{"formula": "TlLu(SO4)2", "sg": "R-3, #148", "xc": "r2SCAN+rVV10", "frequency of the lowest-lying optic mode at the zone centre [cm^-1]": 50, "highest zone-centre vibrational frequency including the LO shift [cm^-1]": 1275}
{"formula": "beta-TeI", "sg": "C2/m", "xc": "r2SCAN+rVV10", "frequency of the lowest-lying optic mode at the zone centre [cm^-1]": 31, "highest zone-centre vibrational frequency including the LO shift [cm^-1]": 177, "average frequency ω_avg of the polar lattice vibrations [cm^-1]": 56}
{"formula": "Ba(BF4)2", "sg": "I4/m, #87", "xc": "r2SCAN+rVV10", "frequency of the lowest-lying optic mode at the zone centre [cm^-1]": 53, "highest zone-centre vibrational frequency including the LO shift [cm^-1]": 1155}
{"formula": "ScVO4", "sg": "P2/c", "xc": "r2SCAN+rVV10", "frequency of the lowest-lying optic mode at the zone centre [cm^-1]": 93, "highest zone-centre vibrational frequency including the LO shift [cm^-1]": 915, "average frequency ω_avg of the polar lattice vibrations [cm^-1]": 119}
{"formula": "NaB3O5", "sg": "I-42d, #122", "xc": "r2SCAN+rVV10", "frequency of the lowest-lying optic mode at the zone centre [cm^-1]": 83, "highest zone-centre vibrational frequency including the LO shift [cm^-1]": 1493}
{"formula": "KTlCl2", "sg": "I4/mmm", "xc": "r2SCAN+rVV10", "frequency of the lowest-lying optic mode at the zone centre [cm^-1]": 33, "highest zone-centre vibrational frequency including the LO shift [cm^-1]": 194, "average frequency ω_avg of the polar lattice vibrations [cm^-1]": 74}
{"formula": "SrPt3P", "sg": "P4mm, #99", "xc": "DFT (r2SCAN)", "frequency of the lowest-lying optic mode at the zone centre [cm^-1]": 79, "ω_max(Γ) without LO-TO splitting [cm^-1]": 405}
{"formula": "Ca(SCN)2", "sg": "C2/c", "xc": "r2SCAN+rVV10", "frequency of the lowest-lying optic mode at the zone centre [cm^-1]": 81, "highest zone-centre vibrational frequency including the LO shift [cm^-1]": 2128}
{"formula": "Ag2ZnGeS4", "sg": "Pmn21", "xc": "r2SCAN+rVV10", "frequency of the lowest-lying optic mode at the zone centre [cm^-1]": 30, "highest zone-centre vibrational frequency including the LO shift [cm^-1]": 413}
{"formula": "cinnabar HgTe", "xc": "r2SCAN+D4", "frequency of the lowest-lying optic mode at the zone centre [cm^-1]": 22, "highest zone-centre vibrational frequency including the LO shift [cm^-1]": 178}
{"formula": "zinc-blende CdSe", "sg": "F-43m", "xc": "r2SCAN+rVV10", "frequency of the lowest-lying optic mode at the zone centre [cm^-1]": 167, "ω_max(Γ) without LO-TO splitting [cm^-1]": 167, "expt.": "zone-centre TO phonon = 169 cm⁻¹ (zincblende, 300 K)"}
{"formula": "TlScS2", "sg": "P6_3/mmc, #194", "xc": "r2SCAN+rVV10", "frequency of the lowest-lying optic mode at the zone centre [cm^-1]": 35, "highest zone-centre vibrational frequency including the LO shift [cm^-1]": 373}
{"formula": "Cs2NaGaP2", "sg": "Ibam, #72", "xc": "r2SCAN+rVV10", "frequency of the lowest-lying optic mode at the zone centre [cm^-1]": 51, "highest zone-centre vibrational frequency including the LO shift [cm^-1]": 313}
{"formula": "CsYZnTe3", "sg": "Cmcm", "xc": "r2SCAN+rVV10", "frequency of the lowest-lying optic mode at the zone centre [cm^-1]": 30, "highest zone-centre vibrational frequency including the LO shift [cm^-1]": 203}
{"formula": "MgAlF5", "sg": "C2/c, #15", "xc": "r2SCAN+rVV10", "frequency of the lowest-lying optic mode at the zone centre [cm^-1]": 62, "highest zone-centre vibrational frequency including the LO shift [cm^-1]": 846}
{"formula": "spinel MgAl2Se4", "xc": "r2SCAN+rVV10", "frequency of the lowest-lying optic mode at the zone centre [cm^-1]": 90, "highest zone-centre vibrational frequency including the LO shift [cm^-1]": 383}
{"formula": "NaCaSb", "sg": "P-62m, #189", "xc": "r2SCAN+rVV10", "frequency of the lowest-lying optic mode at the zone centre [cm^-1]": 73, "highest zone-centre vibrational frequency including the LO shift [cm^-1]": 228, "average frequency ω_avg of the polar lattice vibrations [cm^-1]": 120}
{"formula": "MgCoH3", "sg": "Pm-3m, #221", "xc": "DFT (PBEsol)", "frequency of the lowest-lying optic mode at the zone centre [cm^-1]": 189, "ω_max(Γ) without LO-TO splitting [cm^-1]": 1608, "in-phase vibration frequency of H and its periodic replicas [cm^-1]": 1056}
{"formula": "CsBePO4", "sg": "Pnma, #62", "xc": "r2SCAN+rVV10", "frequency of the lowest-lying optic mode at the zone centre [cm^-1]": 18, "highest zone-centre vibrational frequency including the LO shift [cm^-1]": 1250}
{"formula": "CsSeCN", "sg": "P4mm, #99", "xc": "r2SCAN+rVV10", "frequency of the lowest-lying optic mode at the zone centre [cm^-1]": 63, "highest zone-centre vibrational frequency including the LO shift [cm^-1]": 2101}
{"formula": "ZrTi3H4", "sg": "Pmmm, #47", "xc": "DFT (PBEsol)", "frequency of the lowest-lying optic mode at the zone centre [cm^-1]": 93, "ω_max(Γ) without LO-TO splitting [cm^-1]": 1435, "in-phase vibration frequency of H and its periodic replicas [cm^-1]": 1315}
{"formula": "K2Na(BF4)3", "sg": "P-3c1", "xc": "r2SCAN+rVV10", "frequency of the lowest-lying optic mode at the zone centre [cm^-1]": 12, "highest zone-centre vibrational frequency including the LO shift [cm^-1]": 1155}
{"formula": "IrGeP", "sg": "Pmn2_1, #31", "xc": "r2SCAN+rVV10", "frequency of the lowest-lying optic mode at the zone centre [cm^-1]": 119, "highest zone-centre vibrational frequency including the LO shift [cm^-1]": 466, "average frequency ω_avg of the polar lattice vibrations [cm^-1]": 176}
{"formula": "Hg2TiTe4", "sg": "I-4, #82", "xc": "r2SCAN+rVV10", "frequency of the lowest-lying optic mode at the zone centre [cm^-1]": 25, "highest zone-centre vibrational frequency including the LO shift [cm^-1]": 291}